DFT results

tetragonal Al2CuPSe2 in I-4m2, No. 119 was studied in r²SCAN, where its volume equals 21.2 A^3/atom.